{"formula": "GaAl5P6", "sg": "P-4m2", "case": "at 4 GPa", "xc": "LDA", "mean atomic volume [Å³/atom]": 19.3}
{"formula": "NaSc2NbO6", "sg": "R3", "xc": "HSE06", "K_0 [GPa]": 137}
{"formula": "FePtRhGe", "sg": "F-43m, #216", "xc": "r2SCAN", "mean atomic volume [Å³/atom]": 14.1}
{"formula": "HgHBr", "sg": "P1, #1", "xc": "HSE06+D3(BJ)", "mean atomic volume [Å³/atom]": 24.8}
{"formula": "ZrSeTe", "sg": "P-3m1", "xc": "r2SCAN+D3(BJ)", "lowest optical phonon frequency at Γ (imaginary shown as negative) [cm^-1]": 24.26}
{"formula": "PbHg2S3", "sg": "Cc", "xc": "LDA", "remark": "doubtful: the cell's symmetry or starting geometry may have kept it from a lower structure", "calculated smallest valence-to-conduction band gap at the same k-point [eV]": 1.488}
{"formula": "TiWN2", "sg": "P-6m2, #187", "xc": "optB88-vdW", "density of electronic states g(E) within roughly 0.2 eV on either side of the Fermi level [states/eV per atom]": 0.440, "avg. Fermi velocity v_F [10⁵ m/s]": 5.258}
{"formula": "PdZn2", "sg": "P-3m1", "xc": "vdW-DF3-opt2", "lowest optical phonon frequency at Γ (imaginary shown as negative) [cm^-1]": 92.83}
{"formula": "InGa5P3Sb3", "sg": "P3m1, #156", "case": "(11-20)-plane biaxial strain: -1%", "xc": "r2SCAN", "mean atomic volume [Å³/atom]": 25.0}
{"formula": "ordered BeSn0.5Ge0.5As2", "sg": "I-4, #82", "case": "(001)-plane biaxial strain: +1%", "xc": "RS-DDH", "calculated band gap [eV]": 1.20}
{"formula": "NiPt5Co2", "sg": "I4/mmm", "xc": "r2SCAN", "D_calc [g/cm3]": 17.12, "mean NN distance [Å]": 2.696, "lattice constant a [Å]": 5.438, "lattice parameter c [Å]": 7.557, "mean nearest-neighbour (NN) distance of nickel for a coordination number of 12 [Å]": 2.703, "mean nearest-neighbour (NN) distance of platinum for a coordination number of 12 [Å]": 2.703}
{"formula": "AgAlIn2", "sg": "Amm2, #38", "xc": "PBEsol", "mean atomic volume [Å³/atom]": 21.4}
{"formula": "Ag2CdGeSe2Te2", "sg": "C2, #5", "xc": "HISS", "calculated band gap [eV]": 1.13}
{"formula": "Be3Hg3S4Se2", "sg": "P3m1", "xc": "HSE06", "electron effective mass [mₑ]": 0.13}
{"formula": "Ti3NbMoSi3", "sg": "P4mm, #99", "case": "with the lattice vectors of Ti3NbMoAl3", "xc": "r2SCAN", "net magnetic moment μ [Bohr magnetons per atom]": 0.19}
{"formula": "RuSi", "sg": "Immm, #71", "xc": "MACE-MPA-0 (machine-learned potential)", "remark": "without LO-TO splitting", "highest Γ-point phonon frequency [cm^-1]": 394}